extra H atom at an interstitial site near the amorphous Al$_2$O$_3$/amorphous Si$_3$N$_4$ interface, 2.3 Å into the amorphous Si3N4 from interface 2, bonded to 1 N at charge +1, bonded to 1 Si at charge -1 | HISS (remark: one site in one model; the same calculation in HSE06 missed its lab check) | transition level above valence band of amorphous Si3N4 (+1/-1) 2.84 eV
N vacancy near the interface of SiO2 on Si3N4 (model 2), 4.9 Å into the amorphous Si3N4 from interface 2, at a site bonded to 3 Si | r²SCAN (remark: one site in one model; the glass itself may hold the carrier; not converged with the cell's size; the same calculation in HSE06 missed its lab check) | transition level above valence band of amorphous Si3N4 (-1/-3) 2.98 eV